{"compound": "C12H11ClN4O", "space_group": "P-1, #2", "method": "r2SCAN+rVV10", "44 component of the elastic stiffness tensor in Voigt notation [GPa]": 7.2, "55 component of the elastic stiffness tensor in Voigt notation [GPa]": 10.3, "66 component of the elastic stiffness tensor in Voigt notation [GPa]": 12.0, "14 component of the elastic stiffness tensor in Voigt notation [GPa]": -4.5, "15 component of the elastic stiffness tensor in Voigt notation [GPa]": -4.9, "16 component of the elastic stiffness tensor in Voigt notation [GPa]": 10.2}
{"compound": "Ca5Cu2Cd", "space_group": "I4/mcm, #140", "method": "r2SCAN", "optical reflectivity R at 450 nm [%]": 66, "optical reflectivity R at 550 nm [%]": 71, "optical reflectivity R at 633 nm [%]": 73, "optical reflectivity R at 650 nm [%]": 73}
{"compound": "Ba6Ag2Ga", "space_group": "Fmmm, #69", "method": "r2SCAN+rVV10", "resistivity–mean free path product along the worst axis [×10⁻¹⁶ Ω m²]": 30.7, "transport spin polarization Pt [%]": 2}
{"compound": "BaZn3Sb3", "space_group": "P63/m, #176", "method": "r2SCAN+rVV10", "free-carrier plasma frequency [eV]": 2.21, "rms electron group velocity at EF [×10⁵ m/s]": 3.91, "ρ0 × λ [×10⁻¹⁶ Ω m²]": 40.8, "min. plasma freq. [eV]": 2.01, "Drude plasma energy (maximum over directions) [eV]": 2.56, "product of bulk resistivity and mean free path (ρ0λ) along the optimal axis [×10⁻¹⁶ Ω m²]": 29.3}
{"compound": "CaPdGa2Si", "space_group": "Cmcm, #63", "method": "r2SCAN", "resistivity–mean free path product along the worst axis [×10⁻¹⁶ Ω m²]": 17.9}
{"compound": "VMo5B4", "space_group": "P4/m", "method": "r2SCAN", "16 component of the elastic stiffness tensor in Voigt notation [GPa]": 7.5}
{"compound": "Fe2Pd6B", "space_group": "Fm-3m, #225", "method": "r2SCAN", "remark": "metallic, and in good metals electrons carry most of the heat", "ratio of bulk to shear moduli (K/G)": 3.10, "longitudinal sound velocity [km/s]": 5.03, "transverse sound velocity [km/s]": 2.39, "Debye sound velocity vD [km/s]": 2.68, "Debye temperature [K]": 332, "minimum lattice thermal conductivity κ_min [W/(m K)]": 0.94}
{"compound": "MgPd8Cu2", "space_group": "C2/m, #12", "method": "r2SCAN", "shear elastic modulus [GPa]": 50.4, "Young's modulus E [GPa]": 137, "Poisson's ratio σ": 0.36, "D_calc [g/cm3]": 10.5, "bulk modulus [GPa]": 164, "universal elastic anisotropy (AU)": 2.1}
{"compound": "TlCoRhSe3", "space_group": "P21/m, #11", "method": "r2SCAN", "cell volume per atom [Å^3/atom]": 22.6}
{"compound": "Zr2ZnGe", "space_group": "P21/m, #11", "method": "r2SCAN", "Zr 4d partial density of states at the Fermi level per eV per Zr atom": 0.99, "Zn 3d partial density of states at the Fermi level per eV per Zn atom": 0.026, "Ge 4s partial density of states at the Fermi level per eV per Ge atom": 0.010, "Ge 4p partial density of states at the Fermi level per eV per Ge atom": 0.076}
{"compound": "SrIn(BF4)F2", "space_group": "P1, #1", "method": "r2SCAN+rVV10", "modulus of the indium nuclear quadrupole coupling e²Qq/h [MHz]": 369, "highest NQR transition frequency for In [MHz]": 60.2, "Vzz at the B nucleus [×10²¹ V/m²]": 0.39, "boron electric field gradient (EFG) asymmetry parameter": 0.33, "modulus of the boron nuclear quadrupole coupling e²Qq/h [MHz]": 0.386, "highest NQR transition frequency for B [MHz]": 0.197}
{"compound": "Ti4NbIn3", "space_group": "I4/mmm", "method": "r2SCAN", "CIELAB lightness L*": 80, "a* value": -2, "colour coordinate b*": 6, "C*": 6}
{"compound": "Y4AgZnAl2", "space_group": "R-3m, #166", "method": "r2SCAN", "NN Y–Zn separation [angstrom]": 3.10, "NN Y–Al separation [angstrom]": 3.11, "NN Y–Ag separation [angstrom]": 3.14}
{"compound": "KNaSmNbO5", "space_group": "P4/nmm", "method": "r2SCAN", "K0 [GPa]": 86}
{"compound": "KCuMnS3", "space_group": "P21/m, #11", "method": "r2SCAN", "ΔHf [eV per atom]": -0.88}
{"compound": "AgGeSbO5", "space_group": "C2/c, #15", "method": "r2SCAN shifted to the HSE06 gap", "refractive index in the long-wavelength limit": 1.91, "high-frequency dielectric constant": 3.64, "n(589 nm)": 1.96, "birefringence Δn at long wavelengths": 0.028, "Δn(589 nm)": 0.037, "direct absorption edge (α = 1 μm⁻¹) [eV]": 2.97}